At the RPBE level, diffusion of the pair of substitutional Cl and a vacancy on Ni sites along the coincidence interface of NiAl(110) with Si-terminated 3C-SiC(111) (matched at 10:14 surface cells, rotated by 10.9°, SiC strained by 1.4% and -0.6%) (remark: the same calculation in r2SCAN missed its lab check; an idealized interface) shows a segregation energy from the same defect in bulk NiAl (negative if bound) of -2.42 eV.

At the r2SCAN level, an O atom (neighbours Ga at 1.88 Å (which has 4 O), Ga at 1.90 Å (3 O), Zn at 2.03 Å (4 O), Ga at 2.21 Å (5 O); 2.71 Å from the defect) at interstitial H (charge -1; as H on metal; nearest metals Ga at 1.5 Å, Ga at 2.7 Å, Ga at 2.8 Å, Ga at 3.2 Å and Zn at 3.4 Å) in amorphous Ga-Zn-O with Ga:Zn = 5:1 (remark: not checked against measurements; a learned potential made the glass; usually not the lowest form at this charge; without the cell's charged background, about 0.2 eV higher per unit of positive charge; with the core hole its sign may differ) shows an initial-state O 1s binding-energy shift (relative to its element's mean in the defect-free film) of 0.67 eV and an initial-state O 1s binding-energy shift (relative to the same atom without the defect) of 0.56 eV.